## Mo(110)-(2×1)-O (θ = 1/2, 3-fold hollow sites), surface Mo atom (bonded to O and 10 Mo, and to F and N of the adsorbate; 1.1 Å below the adsorbate-free surface's top heavy atom) beside reacted NF3 (split into N (on Mo) and 3 × F (on Mo)), coverage 0.89 per nm²
r²SCAN on r²SCAN+rVV10 geometries results
remark: other products may be lower
Mo Bader charge (ground state): 0.80 e
Bader charge on Mo in the core-hole state, including the charge of the hole: 0.35 e